Calculated properties

Q: What does PET-OMAD-S (machine-learned potential) give for orthorhombic ScGaAlN3 (space group Imm2, #44)?
A: The enthalpy of formation is -1.15 eV per atom.

Q: What does r²SCAN+rVV10+SOC give for orthorhombic Pb3CdS4 (space group Pmmm, #47)?
A: The volume per atom is 24.5 Å^3/atom.

Task: estimate the r²SCAN+rVV10 result for rhombohedral Pb3MoO6 (space group R-3, #148) (on the lattice of Ca3MoO6).
Answer: theoretical lowest direct bandgap 1.291 eV

Task: estimate the PET-MAD-S 1.6 (machine-learned potential) result for cubic ordered Rb0.5K0.5F (space group Fm-3m, #225).
Answer: volume per atom 17.8 Å^3/atom